Simulation summary

We ran r2SCAN meta-GGA on Ta2Ru6B (Fm-3m) and found that its formation energy is -0.37 eV atom⁻¹. When Mg$_{5}$ZrIr$_{6}$ (Cmmm) is calculated with r2SCAN meta-GGA, the formation energy is -0.51 eV atom⁻¹.